First-principles data

[r2SCAN] K2Tl2PtO6 (C2/m): Pt–O nearest-neighbor distance = 2.01 Å, Tl–O nearest-neighbor distance = 2.30 Å, K–O nearest-neighbor distance = 2.69 Å
[r2SCAN] NaLi2YSb2 (P-3m1): Li–Sb nearest-neighbor distance = 2.76 Å, Na–Li nearest-neighbor distance = 2.93 Å, Y–Sb nearest-neighbor distance = 3.20 Å
[r²SCAN+rVV10] Ag2CoV2Te6 (C2/m): Co–Te nearest-neighbor distance = 2.58 Å, Ag–Te nearest-neighbor distance = 2.69 Å, V–Te nearest-neighbor distance = 2.69 Å
[r2SCAN] SrCuNb2O6F (I-4m2): Nb–O nearest-neighbor distance = 1.80 Å, Cu–O nearest-neighbor distance = 2.05 Å, Nb–F nearest-neighbor distance = 2.44 Å, Sr–O nearest-neighbor distance = 2.67 Å
[r2SCAN] RbNaSO4 (P31c): S–O nearest-neighbor distance = 1.48 Å, Na–O nearest-neighbor distance = 2.21 Å, Rb–O nearest-neighbor distance = 2.99 Å
[r²SCAN+rVV10] Cs2MnPo2 (Ibam): Mn–Po nearest-neighbor distance = 2.84 Å, Cs–Po nearest-neighbor distance = 3.87 Å
[r²SCAN+rVV10] C9H7FeO4 (P-1): H–C nearest-neighbor distance = 1.08 Å, C–O nearest-neighbor distance = 1.15 Å, distance between nearest carbon atoms = 1.42 Å, Fe–C nearest-neighbor distance = 1.74 Å
[r²SCAN+U] YPuO5 (C2/c): Pu–O nearest-neighbor distance = 1.86 Å, Y–O nearest-neighbor distance = 2.24 Å
[r2SCAN] Ni4CuAl (P-1): Ni–Al nearest-neighbor distance = 2.42 Å, distance between nearest nickel atoms = 2.43 Å, distance between nearest copper atoms = 2.45 Å
[r2SCAN] Ca3Ce2UN6 (C2/m): U–N nearest-neighbor distance = 2.29 Å, Ce–N nearest-neighbor distance = 2.46 Å, Ca–N nearest-neighbor distance = 2.54 Å
[r²SCAN+rVV10] ThTe3 (Cmcm): distance between nearest tellurium atoms = 2.76 Å, Th–Te nearest-neighbor distance = 3.20 Å
[r²SCAN+rVV10] PdBi4 (P4/nbm): Pd–Bi nearest-neighbor distance = 2.93 Å